Computed values

Compound; Space group; Method; Result
C5H6N2O2; Ibam; r²SCAN+rVV10; "m*_h,b 5.7 m₀; hole mass parallel to the c-axis 9.2 m₀; hole mass along the a-axis 15 m₀"
Ba2InPuO6; P-1; r2SCAN meta-GGA; "hole effective mass at 5 degrees from the crystallographic c direction 2.9 m₀; hole effective mass m_h* at 10° from the b* axis 3.2 m₀; hole effective mass at 11° from the a* axis 7.7 m₀"
CsRb2Ge2Br7; C2/m; r²SCAN+rVV10; "hole mass along the a-axis 0.12 m₀; m*_h,b 0.13 m₀"
NaReF8; P4/nmm; r2SCAN meta-GGA; ab-plane hole mass 5.2 m₀
TlNbWO6; Imma; r2SCAN meta-GGA; "m*_h,b 1.3 m₀; hole mass parallel to the c-axis 2.7 m₀; hole mass along the a-axis 4.3 m₀"
ZnGa4As4S; R3m; r2SCAN meta-GGA; "ab-plane hole mass 0.38 m₀; hole mass parallel to the c-axis 9.2 m₀"
C12H10Li2N4O10; P21/m; r²SCAN+rVV10; "m*_h,b 4.8 m₀; hole effective mass at 14 degrees from the crystallographic c direction 5.3 m₀"
AgBiP2S6; P-1; r²SCAN+rVV10; "m_h* at 11° from [1−10] 0.93 m₀; m_h* at 5° from [110] 2.8 m₀; hole mass parallel to the c-axis 17 m₀"
Zn2Mn2Nb2O9; P-3c1; r²SCAN+U; "ab-plane hole mass 3.8 m₀; hole mass parallel to the c-axis 3.9 m₀"
InGaAsP; R3m; r²SCAN+rVV10; "ab-plane hole mass 0.26 m₀; hole mass parallel to the c-axis 1.3 m₀"
Ge2TeSe; Pmc21; r²SCAN+rVV10; "hole mass along the a-axis 0.11 m₀; m*_h,b 0.25 m₀; hole mass parallel to the c-axis 0.77 m₀"
Fr3BrF2; Immm; r²SCAN+rVV10; "hole mass along the a-axis 1.9 m₀; m*_h,b 3.7 m₀"
Cs2Rb2RuO4; C2/m; r2SCAN meta-GGA; "hole mass along the a-axis 11 m₀; m*_h,b 22 m₀"
CrPSe3; P21/m; r²SCAN+rVV10; "m*_h,b 0.65 m₀; hole effective mass at 22° from the a* axis 3.1 m₀; hole effective mass at 22 degrees from the crystallographic c direction 10 m₀"
Ca3PbSe4; Cmmm; r²SCAN+rVV10; "hole mass along the a-axis 0.44 m₀; hole mass parallel to the c-axis 0.80 m₀; m*_h,b 19 m₀"
RbTl2VCl6; R-3; r²SCAN+U+rVV10; "ab-plane hole mass 3.7 m₀; hole mass parallel to the c-axis 20 m₀"
DyAgSe2; P212121; r2SCAN meta-GGA; "m*_h,b 0.47 m₀; hole mass parallel to the c-axis 0.60 m₀; hole mass along the a-axis 0.84 m₀"
Ra3IrO6; C2/m; r2SCAN meta-GGA; "m*_h,b 1.6 m₀; m* of holes at 10° from the normal to (001) 9.2 m₀; m* of holes at 10° from the a-axis 11 m₀"
Na4U3MoN8; R-3m; r2SCAN meta-GGA; "ab-plane hole mass 16 m₀; hole mass parallel to the c-axis 20 m₀"
Li2CaGeBr6; C2/c; r²SCAN+rVV10; "m_h* at 11° from [10−1] 1.6 m₀; m*_h,b 4.5 m₀; m_h* at 21° from [101] 4.8 m₀"
CaMnP2O7; P21/c; r²SCAN+U; m_h* at 12° from [101] 27 m₀
Zn5In2S8; I-4m2; r2SCAN meta-GGA; "ab-plane hole mass 1.2 m₀; hole mass parallel to the c-axis 1.1 m₀"
CsBiCuBr6; P1; r²SCAN+rVV10; "hole effective mass at 6 degrees from the crystallographic c direction 2.2 m₀; m_h* at 8° from [110] 3.2 m₀; m_h* at 6° from [1−10] 4.9 m₀"
Na4ThS4; C2/m; r²SCAN+rVV10; "m*_h,b 0.94 m₀; m* of holes at 16° from the normal to (001) 3.8 m₀; m* of holes at 16° from the a-axis 8.0 m₀"
MgGe2VO6; P21/c; r²SCAN+U; m*_h,b 29 m₀
C8H16Au2N8Pt; P-1; r²SCAN+rVV10; "hole mass along the a-axis 0.15 m₀; hole effective mass m_h* at 2° from the b* axis 35 m₀"
Rb2YIO6; R-3m; r2SCAN meta-GGA; ab-plane hole mass 4.5 m₀
NaSr3Br7; Cmcm; r²SCAN+rVV10; "m*_h,b 0.51 m₀; hole mass parallel to the c-axis 9.9 m₀"
Rb2CaHfTe4; P2/m; r²SCAN+rVV10; "m*_h,b 0.18 m₀; hole mass along the a-axis 0.70 m₀; m_h* (⊥ ab plane) 2.4 m₀"
HgFeF6; P-1; r²SCAN+U; "m_h* at 7° from [1−11] 1.3 m₀; m_h* at 14° from [11−1] 5.2 m₀; m_h* at 8° from [1−1−1] 36 m₀"
MgF2; Imma; r2SCAN meta-GGA; "hole mass along the a-axis 6.1 m₀; m*_h,b 13 m₀; hole mass parallel to the c-axis 22 m₀"
Tl2Pu2HfSe6; C2/m; r²SCAN+rVV10; "m* of holes at 2° from the a-axis 0.29 m₀; m*_h,b 0.98 m₀; m* of holes at 2° from the normal to (001) 16 m₀"